At the r2SCAN+rVV10 level, a single Cu adatom on Cu(100) with Sn in a quarter of its top layer (remark: not checked against measurements; the adatom is partly embedded, or the surface buckles under it; probably depends on the cell's size; the added element's arrangement is assumed) shows a barrier for exchange with a surface atom of 0.432 eV.